Calculated properties

crystal & space group & system & theory & result \\
\hline
CdHgZnTe3 & P3m1 & -2.4% biaxial strain in the (0001) plane & DFT-PBEsol & ΔE vs. the undeformed cell 9.308 meV atom⁻¹; ⟨σ∥⟩ (tension positive) -1.972 GPa \\
KNa3Co4F12 & Pm & - & PBE+U & largest local magnetic moment (spin contribution) 2.770 μ_B \\